## Ag3O4S in Fm-3m, cubic
DFT-LDA results
volume: 12.8 Å³/atom

## O3PtZn in R-3, rhombohedral
HSE06 hybrid DFT results
energy of formation: -0.89 eV/atom